Calculations on the aqueous-phase ligand substitution step [Sn(OH)6]²⁻ + C2H4O2 ⇄ [Sn(C2H3O2)(OH)5]²⁻ + H2O (ligand, in any protonation state: acetate) with PBE0-D3(BJ)/SMD//B3LYP-D4 with no outer waters (remark: not checked against measurements, and ωB97M-V/SMD's mean absolute error on binding constants is 8.1 log units) yield a log K value for the reaction at 25 °C of 5.8. With PBE0-D3(BJ)/SMD//B3LYP-D4 with 12 explicit outer waters, we obtain for Zr(OH)4(H2O)2 + H2O2 = Zr(O2)(OH)2(H2O)2 + 2 H2O (aqueous) (ligand, in any protonation state: peroxide) (remark: not checked against measurements, and ωB97M-V/SMD's mean absolute error on binding constants is 1.8 log units) a log K value for the reaction at 25 °C of 3.3. With LC-ωPBE-D3(BJ)/SMD//B3LYP-D4 with no outer waters, we obtain for the aqueous equilibrium [VO2(OH)2]⁻ + C3H4O4 ⇌ [VO2(C3H2O4)(H2O)]⁻ + H2O (ligand, in any protonation state: malonate) (remark: not checked against measurements, and ωB97M-V/SMD's mean absolute error on binding constants is 8.1 log units) a log K value for the reaction at 25 °C of 2.2. Calculations on the reaction [NbOF(OH)2(H2O)2] + HF ⇌ [NbOF2(OH)(H2O)2] + H2O in aqueous solution with r2SCAN-D4/SMD//B3LYP-D4 with no outer waters (remark: not checked against measurements, and ωB97M-V/SMD's mean absolute error on binding constants is 8.1 log units) yield a log K value for the reaction at 25 °C of 8.6. With DLPNO-CCSD(T)/CBS//B3LYP-D4 plus ωB97M-V/SMD solvation with no outer waters, we obtain for the reaction [MoO2(OH)2(H2O)] + C2H5NO2 ⇌ [MoO2(C2H4NO2)(OH)(H2O)] + H2O in aqueous solution (ligand, in any protonation state: acetohydroxamate) (remark: not checked against measurements, and ωB97M-V/SMD's mean absolute error on binding constants is 8.1 log units) a log K value for the reaction at 25 °C of 8.5. Calculations on the aqueous equilibrium [MoOF3(OH)(H2O)]⁻ + HF ⇌ [MoOF4(H2O)]⁻ + H2O with PBE0-D3(BJ)/SMD//B3LYP-D4 with 12 explicit outer waters (remark: not checked against measurements, and ωB97M-V/SMD's mean absolute error on binding constants is 1.8 log units) yield a log K value for the reaction at 25 °C of 4.2. Calculations on the reaction [Si(OH)4] + C2H6O2 ⇌ [Si(C2H5O2)(OH)3] + H2O in aqueous solution (ligand, in any protonation state: ethylene glycol) with ωB97M-V/SMD//B3LYP-D4 with 12 explicit outer waters (remark: not checked against measurements, and ωB97M-V/SMD's mean absolute error on binding constants is 1.8 log units) yield a log K value for the reaction at 25 °C of -1.7 and a standard molar Gibbs energy of reaction at 25 °C of 9.6 kJ mol⁻¹. With PBE0-D3(BJ)/SMD//B3LYP-D4 with 12 explicit outer waters, we obtain for [MoO4]²⁻(aq) + C4H6O6(aq) ⇌ [MoO2(C4H3O6)(OH)(H2O)]²⁻(aq) (ligand, in any protonation state: L-tartrate) (remark: not checked against measurements, and ωB97M-V/SMD's mean absolute error on binding constants is 1.8 log units) a log K value for the reaction at 25 °C of 3.9. Calculations on the aqueous equilibrium [TaO(OH)4(H2O)]⁻ + C6H8O7 ⇌ [Ta(C6H5O7)(OH)3]⁻ + 3 H2O (ligand, in any protonation state: citrate) with PBE0-D3(BJ)/SMD//B3LYP-D4 with no outer waters (remark: not checked against measurements, and ωB97M-V/SMD's mean absolute error on binding constants is 8.1 log units) yield a log K value for the reaction at 25 °C of 22.3. Calculations on the formation of [Sb(C2H3O2)(OH)3]⁻ and H2O from [Sb(OH)4]⁻ and C2H4O2 in aqueous media (ligand, in any protonation state: acetate) with ωB97M-V/SMD//B3LYP-D4 with 12 explicit outer waters plus a DLPNO-CCSD(T) correction found without them (remark: not checked against measurements, and ωB97M-V/SMD's mean absolute error on binding constants is 1.8 log units) yield a log K value for the reaction at 25 °C of 8.4. With r2SCAN-D4/SMD//B3LYP-D4 with no outer waters, we obtain for Ti(OH)4(H2O)2 + C5H9NO4 = Ti(C5H7NO4)(OH)2(H2O) + 3 H2O (aqueous) (ligand, in any protonation state: L-glutamate) (remark: not checked against measurements, and ωB97M-V/SMD's mean absolute error on binding constants is 8.1 log units) a log K value for the reaction at 25 °C of 7.7. With r2SCAN-D4/SMD//B3LYP-D4 with no outer waters, we obtain for the aqueous equilibrium [SnF5(OH)]²⁻ + HF ⇌ [SnF6]²⁻ + H2O (remark: not checked against measurements, and ωB97M-V/SMD's mean absolute error on binding constants is 8.1 log units) a log K value for the reaction at 25 °C of 8.1. Calculations on the aqueous equilibrium [Hf(OH)4(H2O)2] + NO3⁻ + H⁺ ⇌ [Hf(NO3)(OH)3(H2O)3] (ligand, in any protonation state: nitrate) with ωB97M-V/SMD//B3LYP-D4 with no outer waters and a literature proton hydration energy (remark: not checked against measurements, and ωB97M-V/SMD's mean absolute error on binding constants is 8.1 log units) yield a log K value for the reaction at 25 °C of 0.4 and a standard molar Gibbs energy of reaction at 25 °C of -2.2 kJ mol⁻¹. With LC-ωPBE-D3(BJ)/SMD//B3LYP-D4 with no outer waters, we obtain for the reaction of [Ti(H3SiO4)(OH)(H2O)4]²⁺ with H4SiO4 in water to give [Ti(H3SiO4)2(H2O)4]²⁺ and H2O (ligand, in any protonation state: silicate) (remark: not checked against measurements, and ωB97M-V/SMD's mean absolute error on binding constants is 8.1 log units) a log K value for the reaction at 25 °C of 0.2. Calculations on the formation of [VO2(H2PO4)(OH)]⁻ and H2O from [VO2(OH)2]⁻ and H3PO4 in aqueous media (ligand, in any protonation state: phosphate) with ωB97M-V/C-PCM//B3LYP-D4 with no outer waters (remark: not checked against measurements, and ωB97M-V/SMD's mean absolute error on binding constants is 8.1 log units) yield a log K value for the reaction at 25 °C of 5.7. With DLPNO-CCSD(T)/CBS//B3LYP-D4 plus ωB97M-V/SMD solvation with no outer waters, we obtain for the aqueous equilibrium [SnF(OH)3(H2O)2] + HF ⇌ [SnF2(OH)2(H2O)2] + H2O (remark: not checked against measurements, and ωB97M-V/SMD's mean absolute error on binding constants is 8.1 log units) a log K value for the reaction at 25 °C of 6.5.